At the GGA-PBEsol level, a single Ti atom adsorbed on Mo(211) (remark: the same calculation in r2SCAN+rVV10 missed its lab check on barriers) shows a lowest hopping diffusion barrier of 0.417 eV, an activation energy for adatom hopping in the second easiest direction of 2.232 eV and an exchange diffusion barrier with a surface atom of 1.331 eV. According to r²SCAN+rVV10, a single Ga adatom on Ta(110) (remark: this method missed its lab check on barriers) has a lowest hopping diffusion barrier of 0.406 eV. At the RPBE level, a single P adatom on Al(111) (remark: the same calculation in r2SCAN+rVV10 missed its lab check on barriers) shows a lowest hopping diffusion barrier of 0.374 eV. At the r²SCAN+rVV10 level, a single Sb atom adsorbed on Pt(100) (remark: this method missed its lab check on barriers) shows a lowest hopping diffusion barrier of 1.222 eV. At the r²SCAN+rVV10 level, a single P adatom on bare CoSi2(111), ending in a Si-Co-Si trilayer (remark: this method missed its lab check on barriers) shows a lowest hopping diffusion barrier of 0.335 eV. At the r²SCAN+rVV10 level, Zn_1 on monolayer MoTe2 (remark: this method missed its lab check on barriers) shows a lowest hopping diffusion barrier of 0.037 eV. At the RPBE level, a single Au atom adsorbed on Mg(0001) (remark: the same calculation in r2SCAN+rVV10 missed its lab check on barriers) shows a lowest hopping diffusion barrier of 0.049 eV and an exchange diffusion barrier with a surface atom of 0.555 eV. According to RPBE, a single Zr adatom on Rh(111) (remark: the same calculation in r2SCAN+rVV10 missed its lab check on barriers) has a lowest hopping diffusion barrier of 0.273 eV. At the HSE06//r²SCAN+rVV10 level, a lone Sb adatom on an octahedrally coordinated (1T) PtS2 monolayer (remark: the same calculation in r2SCAN+rVV10 missed its lab check on barriers; assumes that the spin changes freely along the path; functionals disagree on its spin) shows a lowest hopping diffusion barrier of 0.136 eV. At the r²SCAN+rVV10 level, a single Mo adatom on W(110) covered by one pseudomorphic Ru layer (remark: not checked against measurements; a lower route may have been missed; the slab's magnetism may be an artefact; the clean slab's structure differs between functionals; the added element's arrangement is assumed) shows a lowest hopping diffusion barrier of 0.745 eV and an exchange diffusion barrier with a surface atom of 0.755 eV. At the GGA-PBEsol level, Ta_1 on monolayer WS2 (remark: the same calculation in r2SCAN+rVV10 missed its lab check on barriers; a closer site of lower spin may have been missed; the adatom is metastable, as it's lower once it enters or rearranges the surface) shows a lowest hopping diffusion barrier of 0.863 eV. According to HSE06//r²SCAN+rVV10, a single Os adatom on monolayer MoSe2 (remark: the same calculation in r2SCAN+rVV10 missed its lab check on barriers; the adatom is metastable, as it's lower once it enters or rearranges the surface; assumes that the spin changes freely along the path) has a lowest hopping diffusion barrier of 1.093 eV. At the GGA-PBEsol level, an isolated Cr adatom on the bare InAs(110) surface (remark: the same calculation in r2SCAN+rVV10 missed its lab check on barriers; the adatom is metastable, as it's lower once it enters or rearranges the surface; it may sink or react before it hops; it lies within the top layers, so is no ordinary adatom) shows a lowest hopping diffusion barrier of 0.473 eV. According to HSE06//r²SCAN+rVV10, an isolated Si adatom on the bare GaAs(110) surface (remark: the same calculation in r2SCAN+rVV10 missed its lab check on barriers; the adatom is metastable, as it's lower once it enters or rearranges the surface) has a lowest hopping diffusion barrier of 0.512 eV and an activation energy for adatom hopping in the second easiest direction of 1.012 eV. At the r²SCAN+rVV10 level, one Co adatom on strained Ti(0001) (ε_xx = ε_yy = +1.5%) (remark: not checked against measurements; the adatom is metastable, as it's lower once it enters or rearranges the surface; functionals disagree on its spin) shows a lowest hopping diffusion barrier of 0.124 eV. According to rev-vdW-DF2, a single W adatom on bare TiC(100) (remark: the same calculation in r2SCAN+rVV10 missed its lab check on barriers) has a lowest hopping diffusion barrier of 1.206 eV.